Crystal	Case	Theory	Remark	Result
B_Ta substitutional defect in amorphous Ta50Si20N30	mean across local environments, one per site	PBEsol on r2SCAN geometries	not checked against measurements; a learned potential made the glass; some hops differ from the host atom's; sites were chosen for an easy hop of the host's atom	impurity–vacancy binding energy with a neighboring V_Ta (positive values mean attraction) -0.10 eV; ΔEa vs Ta self-diffusion, vacancy hop (barrier difference − binding) -0.81 eV
W on Ta's site in amorphous TaC	mean over sites	RPBE on r2SCAN geometries	not checked against measurements; a learned potential made the glass; sites were chosen for an easy hop of the host's atom	impurity–vacancy binding energy with a neighboring V_Ta (positive values mean attraction) -0.10 eV; energy barrier for hopping into an adjacent Ta vacancy 1.55 eV; ΔEa vs Ta self-diffusion, vacancy hop (barrier difference − binding) 0.26 eV
Re_Ta substitutional defect in amorphous Ru50Ta50	mean across local environments, one per site	RPBE on r2SCAN geometries	not checked against measurements; a learned potential made the glass; only 1 site gave a value; sites were chosen for an easy hop of the host's atom	impurity–vacancy binding energy with a neighboring V_Ta (positive values mean attraction) -0.04 eV
Rh_Ta substitutional defect in amorphous Ta4N5	mean across local environments, one per site	RPBE on r2SCAN geometries	not checked against measurements; a learned potential made the glass; some hops differ from the host atom's; sites were chosen for an easy hop of the host's atom	impurity–vacancy binding energy with a neighboring V_Ta (positive values mean attraction) -0.65 eV; ΔEa vs Ta self-diffusion, vacancy hop (barrier difference − binding) 0.21 eV